* tetragonal B2 Ir3 Zn1 in #119, (001) surface plane: RPBE (remark: on the first side of (001), nearest to Ir and Zn) energy of CH4's fragments side by side in RPBE 0.60 eV
* tetragonal Gd1 Ge2 Mn2 in #139, (001) surface plane: RPBE energy of CH4's fragments side by side in RPBE 0.37 eV
* cubic La1 Pd2 in #227, (100) surface plane: RPBE energy of CH4's fragments side by side in RPBE 0.06 eV
* hexagonal Rh1 Tb1 Tl1 in #189, (11-21) surface plane: RPBE energy of CH4's fragments side by side in RPBE 0.80 eV
* AcPtInSn2 in P4/nmm, (112) surface: RPBE (remark: on (112), nearest to Ac and Pt) energy of CH4's fragments side by side in RPBE 1.39 eV
* hexagonal P1 Rh1 Tb1 in #187, (10-11) surface plane: RPBE energy of CH4's fragments side by side in RPBE 0.47 eV
* hexagonal Dy3 Ir1 Pt2 Sn3 in #189, (11-21) surface plane: RPBE energy of CH4's fragments side by side in RPBE 0.52 eV
* cubic Mg4 P6 Rh7 in #229, (111) surface plane: RPBE (remark: on the P side of (111), nearest to Rh) energy of CH4's fragments side by side in RPBE 1.08 eV